Within DFT (LDA), Ge<sub>4</sub>Se<sub>2</sub>STe (Cmmm) is found to have a modulus of rigidity (Hill average) of 51.59 GPa, a polycrystalline Young's modulus (Hill) of 123.4 GPa, a Poisson's ratio from the Hill-averaged bulk and shear moduli of 0.196, a polycrystalline longitudinal sound velocity of 4.814 km/s, a v<sub>t</sub> (polycrystal) of 2.959 km/s and a Debye temperature from elastic wave velocities of 350.1 K.

Within MACE-MPA-0 (machine-learned potential), NaSbS (P2<sub>1</sub>/m) is found to have a modulus of rigidity (Hill average) of 8.57 GPa, a polycrystalline Young's modulus (Hill) of 22.30 GPa, a Poisson's ratio from the Hill-averaged bulk and shear moduli of 0.301, a polycrystalline longitudinal sound velocity of 3.019 km/s, a v<sub>t</sub> (polycrystal) of 1.612 km/s and a Debye temperature from elastic wave velocities of 173.2 K.

Within MACE-MPA-0 (machine-learned potential), Nb<sub>4</sub>VMo (P-3m1) is found to have a modulus of rigidity (Hill average) of 33.67 GPa, a polycrystalline Young's modulus (Hill) of 95.23 GPa, a stiffness matrix element C11 of 227.0 GPa, a stiffness matrix element C12 of 160.0 GPa, a stiffness matrix element C13 of 171.1 GPa and a stiffness matrix element C33 of 206.5 GPa.

Fr<sub>4</sub>ZnAs<sub>2</sub> (R-3m) was studied in PET-MAD-S 1.6 (machine-learned potential), where its modulus of rigidity (Hill average) equals 3.67 GPa, its polycrystalline Young's modulus (Hill) equals 10.25 GPa, its stiffness matrix element C11 equals 23.19 GPa, its stiffness matrix element C12 equals 14.02 GPa, its stiffness matrix element C13 equals 10.78 GPa and its stiffness matrix element C33 equals 28.91 GPa.

Al<sub>3</sub>BP<sub>3</sub>As (Pmm2) was studied in GFN1-xTB (tight binding), where its modulus of rigidity (Hill average) equals 39.62 GPa, its polycrystalline Young's modulus (Hill) equals 102.3 GPa, its Poisson's ratio from the Hill-averaged bulk and shear moduli equals 0.290, its empirically estimated Vickers hardness equals 5.983 GPa, its polycrystalline longitudinal sound velocity equals 6.856 km/s and its v<sub>t</sub> (polycrystal) equals 3.726 km/s.

Within PET-MAD-S 1.6+D3(BJ) (machine-learned potential), Al<sub>7</sub>P<sub>2</sub>Sb<sub>5</sub> (R3m) is found to have a modulus of rigidity (Hill average) of 31.33 GPa, a polycrystalline Young's modulus (Hill) of 79.83 GPa, a stiffness matrix element C11 of 103.4 GPa, a stiffness matrix element C12 of 38.14 GPa, a stiffness matrix element C13 of 31.51 GPa and a stiffness matrix element C33 of 121.7 GPa.

CaZnC2N4 (R-3m) (1 + 1 superlattice) was studied in DFT (PBEsol), where its modulus of rigidity (Hill average) equals 15.87 GPa, its polycrystalline Young's modulus (Hill) equals 45.09 GPa, its stiffness matrix element C11 equals 96.94 GPa, its stiffness matrix element C12 equals 73.63 GPa, its stiffness matrix element C13 equals 71.39 GPa and its stiffness matrix element C33 equals 305.5 GPa.

Within PET-OMAD-S (machine-learned potential), TaWGe2Si2 (Cmmm) is found to have a modulus of rigidity (Hill average) of 131.0 GPa, a polycrystalline Young's modulus (Hill) of 317.1 GPa, a Poisson's ratio from the Hill-averaged bulk and shear moduli of 0.210, a polycrystalline longitudinal sound velocity of 5.771 km/s, a v<sub>t</sub> (polycrystal) of 3.497 km/s and a Debye temperature from elastic wave velocities of 470.5 K.